compound & system & method & remark & result \\
\hline
compacted SiO2 glass & one H2 molecule, at the bottleneck of one simulation cell, within a ring of 8 Si and 8 O, centered 1.92 Å from the nearest atom of the unperturbed glass, shortest contact H···O 2.18 Å & r2SCAN+rVV10 & not checked against measurements; the glass is a bond-switching model & permeation barrier (highest point on the lowest-barrier path through the glass, relative to the free gas) 0.64 eV; ETS − E_min for diffusion (TS: highest point of the easiest path through the glass, min: lowest-energy site) 0.77 eV; change in the permeation barrier due to zero-point motion 0.14 eV \\
Si46N32C26H28 model of a-SiCN:H at 21 at% H & one Ne atom, at the bottleneck of one simulation cell, in a ring of 6 Si, 3 C and 3 N atoms, centered 1.47 Å from the nearest atom of the unperturbed glass, shortest contact Ne–H 1.87 Å & PBE0-D3(BJ) on r2SCAN+rVV10 geometries & not checked against measurements; the glass is a bond-switching model & permeation barrier (highest point on the lowest-barrier path through the glass, relative to the free gas) 2.05 eV; ETS − E_min for diffusion (TS: highest point of the easiest path through the glass, min: lowest-energy site) 2.09 eV \\
amorphous silicon oxyfluoride (SiOF) whose F atomic fraction is 7% (represented by Si36F8O68) & one H2 molecule, at the bottleneck of one simulation cell, within a ring of 12 Si and 12 O, centered 2.5 Å from the nearest atom of the unperturbed glass, shortest contact H···O 2.39 Å & rev-vdW-DF2 on r2SCAN+rVV10 geometries & not checked against measurements; the glass is a bond-switching model & permeation barrier (highest point on the lowest-barrier path through the glass, relative to the free gas) 0.05 eV; ETS − E_min for diffusion (TS: highest point of the easiest path through the glass, min: lowest-energy site) 0.18 eV \\
glassy Al2O3 & one Kr atom & r2SCAN+rVV10 & not checked against measurements; a learned potential made the glass; in some cells the gas only turns or shifts at the saddle, or one of the path's saddles is unconfirmed, so the barrier may be too low, or a lower path may be missing, or the top is approximate, as no saddle converged & activation energy for permeation, from the gas phase to the top of the easiest path through the glass (median of 5 cells) 6.41 eV; E_top − E_gas for permeation, ZPE included (highest point of the easiest path through the glass above the free-gas level, 5-cell median) 6.44 eV; energy barrier for diffusion along the easiest path through the glass (highest point minus lowest-energy site, median of 5 supercells) 4.66 eV; median ZPE-corrected diffusion barrier over 5 cells, from the most stable site to the highest point of the easiest path through the amorphous network 4.66 eV \\
borophosphosilicate glass with three B and two P to 14 Si (modelled as Si28B6P4O75) & one NH3 molecule, at one cell's bottleneck, in a ring of 8 Si, 3 B, 1 P and 12 O atoms, centred 2.08 Å from the nearest atom of the undisturbed glass, closest contact H to O 1.91 Å & PBE0-D3(BJ) on r2SCAN+rVV10 geometries & not checked against measurements; the glass is a bond-switching model; a lower path may be missing & permeation barrier (highest point on the lowest-barrier path through the glass, relative to the free gas) 0.65 eV \\
a-C:H with 36 at.% H (modeled as C96H54) & one H2 molecule, one simulation cell's bottleneck, ring of 23 C atoms, centered 1.64 Å from the closest atom of the pristine glass, closest contact H···H = 1.73 Å & r2SCAN+rVV10 & this method missed its lab check on average over such films; the glass is a bond-switching model & permeation barrier (highest point on the lowest-barrier path through the glass, relative to the free gas) 0.72 eV; ETS − E_min for diffusion (TS: highest point of the easiest path through the glass, min: lowest-energy site) 0.77 eV; change in the permeation barrier due to zero-point motion 0.15 eV \\
hydrogen-free silicon oxycarbide glass with 9 atomic percent carbon (simulated as Si42C10O64) & one NO molecule, at the bottleneck of one simulation cell, centered 2.82 Å from the nearest atom of the unperturbed glass, shortest guest–host contact N···O 2.87 Å & rev-vdW-DF2 on r2SCAN+rVV10 geometries & not checked against measurements; the glass is a bond-switching model; the search can miss sites where the gas takes an electron or reacts; what the saddle joins is unconfirmed; the top is approximate, as no saddle converged & permeation barrier (highest point on the lowest-barrier path through the glass, relative to the free gas) -0.14 eV; ETS − E_min for diffusion (TS: highest point of the easiest path through the glass, min: lowest-energy site) 0.19 eV \\
glassy InGaZnO4 & one H2 molecule & PBE0-D3(BJ) on r2SCAN+rVV10 geometries & not checked against measurements; a learned potential made the glass; for the intact gas, which may also react with the glass; in some cells a lower path may be missing, or the gas reacts beyond the saddle & activation energy for permeation, from the gas phase to the top of the easiest path through the glass (median of 5 cells) 1.73 eV \\
organosilicate glass (SiCOH) with 25% of the bridging O atoms replaced by CH2 (Si32C16O48H32 supercell) & one HCl molecule, closest guest–host pair H···O at 1.61 Å, in one cell's bottleneck, bounded by a ring of 9 Si, 3 C and 6 O and centred 0.81 Å from the nearest atom of the glass without the guest & r2SCAN on r2SCAN+rVV10 geometries & not checked against measurements; the glass is a bond-switching model; the top is approximate, as no saddle converged & permeation barrier (highest point on the lowest-barrier path through the glass, relative to the free gas) 1.32 eV; ETS − E_min for diffusion (TS: highest point of the easiest path through the glass, min: lowest-energy site) 1.56 eV \\
P2O5-SiO2 glass with an atomic ratio Si:P of 8:1 (model composition Si32P4O74) & one CH4 molecule, closest guest–host pair H···O at 2.01 Å, in one cell's bottleneck, bounded by a ring of 9 Si, 1 P and 10 O and centred 2.23 Å from the nearest atom of the glass without the guest & rev-vdW-DF2 on r2SCAN+rVV10 geometries & not checked against measurements; the glass is a bond-switching model & permeation barrier (highest point on the lowest-barrier path through the glass, relative to the free gas) 1.37 eV; ETS − E_min for diffusion (TS: highest point of the easiest path through the glass, min: lowest-energy site) 1.37 eV \\
amorphous sp²-bonded BN & one Ar atom, at one cell's bottleneck, in a ring of 9 B and 9 N atoms, centred 2.13 Å from the nearest atom of the undisturbed glass, closest contact Ar to N 2.53 Å & r2SCAN+rVV10 & not checked against measurements; the glass is a bond-switching model; bonds of the glass change & permeation barrier (highest point on the lowest-barrier path through the glass, relative to the free gas) 1.52 eV; change in the permeation barrier due to zero-point motion 0.03 eV \\
porous organosilica glass (SiCOH) with Me/Si = 2/3 (simulation cell: Si27C18O45H54) & one HF molecule & PBE0-D3(BJ) on r2SCAN+rVV10 geometries & not checked against measurements; the glass is a bond-switching model; in some cells the top is approximate, as no saddle converged, or a lower path may be missing, or one of the path's saddles is unconfirmed, so the barrier may be too low & activation energy for permeation, from the gas phase to the top of the easiest path through the glass (median of 5 cells) -0.18 eV; energy barrier for diffusion along the easiest path through the glass (highest point minus lowest-energy site, median of 5 supercells) 0.29 eV \\
SiN:H (amorphous, H content 20 at.%, model Si44N62H26) & one NO molecule, at the bottleneck of one simulation cell, centered 0.99 Å from the nearest atom of the unperturbed glass, shortest guest–host contact N···Si 1.99 Å & rev-vdW-DF2 on r2SCAN+rVV10 geometries & not checked against measurements; the glass is a bond-switching model; the search can miss sites where the gas takes an electron or reacts; for the intact gas, which may also react with the glass; the gas reacts beyond the saddle; the gas is partly an ion, which semilocal DFT favours; some of the gas's spin passes to the glass & permeation barrier (highest point on the lowest-barrier path through the glass, relative to the free gas) 3.68 eV; ETS − E_min for diffusion (TS: highest point of the easiest path through the glass, min: lowest-energy site) 3.67 eV \\
glassy Si2N2O & one H2O molecule, closest guest–host pair H···O at 1.42 Å, in one cell's bottleneck, bounded by a ring of 7 Si, 5 N and 2 O and centred 1.79 Å from the nearest atom of the glass without the guest & r2SCAN+rVV10 & not checked against measurements; a learned potential made the glass; for the intact gas, which may also react with the glass & permeation barrier (highest point on the lowest-barrier path through the glass, relative to the free gas) 2.69 eV; ETS − E_min for diffusion (TS: highest point of the easiest path through the glass, min: lowest-energy site) 3.39 eV; change in the permeation barrier due to zero-point motion 0.14 eV \\
glassy Si4O5N2 & one Ar atom, closest guest–host pair Ar···O at 2.50 Å, in one cell's bottleneck, bounded by a ring of 7 Si, 3 N and 4 O and centred 2.16 Å from the nearest atom of the glass without the guest & r2SCAN+rVV10 & not checked against measurements; a learned potential made the glass & permeation barrier (highest point on the lowest-barrier path through the glass, relative to the free gas) 2.52 eV; ETS − E_min for diffusion (TS: highest point of the easiest path through the glass, min: lowest-energy site) 2.55 eV; change in the permeation barrier due to zero-point motion 0.03 eV \\
Si30C10O55H30 model of organosilicate glass (SiCOH) with a methyl-to-silicon ratio of 1:3 & one CO2 molecule, diffusion bottleneck in a single cell, Si11O11 ring, centred 2.1 Å from the closest atom of the pristine glass, closest contact O···H at 2.34 Å & r2SCAN on r2SCAN+rVV10 geometries & not checked against measurements; the glass is a bond-switching model & permeation barrier (highest point on the lowest-barrier path through the glass, relative to the free gas) 0.59 eV; ETS − E_min for diffusion (TS: highest point of the easiest path through the glass, min: lowest-energy site) 0.79 eV \\